Calculated properties

MgNiSi(010) surface in Pnma, 11.9 Å thick film by MS-B86bl (remark: doubtful: it includes the strain energy of another functional's geometry) → specific surface energy 1.46 J/m²
Ca2LaIr(010) surface in Pnma, 4.8 Å thick film by mBEEF (remark: doubtful: it includes the strain energy of another functional's geometry) → specific surface energy 0.55 J/m²
Hf2Se3(010) surface in P21/m, 7.3 Å thick film by DFT-r2SCAN → specific surface energy 0.82 J/m²
Sc2NbZn(110) surface in P4/mmm, 8.7 Å thick film by DFT-HSE06 (remark: doubtful: it includes the strain energy of another functional's geometry) → specific surface energy 1.32 J/m²
HfTiAuCu in P4mm, (110) surface, 6.9 Å film by DFT (LDA) (remark: doubtful: it includes the strain energy of another functional's geometry) → specific surface energy 2.23 J/m²
Nb6VPt(100) surface in I4/mmm, 4.6 Å thick film by DFT-HSE06 (remark: doubtful: it includes the strain energy of another functional's geometry) → specific surface energy 2.37 J/m²
BaMg2O3 in Immm, (100) surface, 5.3 Å film by DFT (LDA) (remark: doubtful: it includes the strain energy of another functional's geometry) → specific surface energy 1.56 J/m²
Y2IrIn(110) surface in P4/mmm, 4.9 Å thick film by DFT-HSE06 (remark: doubtful: it includes the strain energy of another functional's geometry) → specific surface energy 0.98 J/m²